We ran r2SCAN on tetragonal Sc5Ni2Sn (#140) and found that its incompressibility is 75 GPa.
When Li4CaAl2 (I4/mmm) is calculated with r2SCAN, the incompressibility is 33 GPa.